DFT results

| Crystal | Space group | Case | Theory | Remark | Result |
|---|---|---|---|---|---|
| NiPt | P-6m2 | uniaxial strain ε = +2.4% along [0001] | PBEsol | - | atomic volume 13.2 Å³/atom |
| Fe5Pd3Pt2 | R-3m | - | PBE | - | DOS within ~0.2 eV of E_F 1.202 states/eV per atom; degree of spin polarisation around E_F -77.91 %; maximum local spin moment 3.107 Bohr magnetons |
| LuPt2Si2 | I4/mmm | - | PBEsol | - | formation energy per atom -1.01 eV atom⁻¹ |
| ordered In0.75Ga0.25P0.75Sb0.25 | Pmm2 | - | r2SCAN | doubtful: it includes the strain energy of another functional's geometry | formation energy per atom -0.30 eV atom⁻¹ |